Within DFT-PBEsol, In3P2As (I-4m2, tetragonal) (remark: without LO-TO splitting) is found to have a highest optical phonon frequency at Γ of 315 1/cm.
Li2HgSiSSe3 (Cm, monoclinic) (Cm ordering, 50% unlike pairs) was studied in vdW-DF2 (remark: doubtful: it includes the strain energy of another functional's geometry), where its energy relative to the Cm ordering with 67% unlike pairs equals 15.47 meV per atom.
Within HISS, Sc2CoIn (P4/mmm, tetragonal) (remark: doubtful) is found to have a net magnetic moment μ of 0.27 μB/atom.
C2N4O4Te3 (C2/c, monoclinic) (+2.4% strain along [010], no Poisson relaxation) was studied in rVV10, where its E_strain equals 1.774 meV per atom and its uniaxial stress σ (positive in tension) equals 1.319 GPa.
Within DFT-HSE06, NaAg3HfTe4 (P-43m, cubic) (under uniaxial strain of +2.4% in the [001] direction) is found to have a calculated direct band gap of 2.936 eV, a direction-averaged hole mass m_h (harmonic mean) of 0.520 m_0, an E_strain of 2.452 meV per atom and a uniaxial stress σ (positive in tension) of 0.659 GPa.
antiperovskite Ca3SnO (Pm-3m) (+0.75% biaxial strain in the (110) plane) was studied in GW (G₀W₀@r2SCAN), where its calculated direct band gap equals 0.780 eV.
Pt8SeS7 (P1, triclinic) was studied in DFT-HSE06, where its mean atomic volume equals 17.3 A^3/atom.
Lu2CN2O2 (P63/mmc, hexagonal) (lattice fixed to that of In2CN2O2) was studied in MACE-MPA-0 (machine-learned potential), where its isotropic shear modulus μ (Hill approximation) equals 53.27 GPa, its Young's modulus E in the Hill approximation equals 143.7 GPa, its c11 equals 230.5 GPa, its c12 equals 131.9 GPa, its c13 equals 99.19 GPa and its c33 equals 308.1 GPa.
Within SCAN, Zr8C4O (P-4m2, tetragonal) is found to have a calculated band gap of 0.00 eV.
MgHg3S2Se2 (R3m, rhombohedral) (+1% (0001) biaxial strain) was studied in mBJ, where its calculated direct band gap equals 0.626 eV.
Within PBEsol+DMFT, ScIr2Co (P4/mmm) is found to have a largest paramagnetic-state d-shell local moment at long times of 0.536 Bohr magnetons, a max. d-shell μ_inst of 1.554 Bohr magnetons and a quasiparticle mass renormalisation of 1.402.
Within PET-OMat-S (machine-learned potential), CrIr5 (P-62m) is found to have a c44 of 119.3 GPa, an isotropic Poisson ratio (VRH) of 0.299, a v_L (polycrystal) of 5.160 km/s, a speed of sound (shear waves, polycrystal) of 2.761 km/s and a θ_D^el of 380.6 K.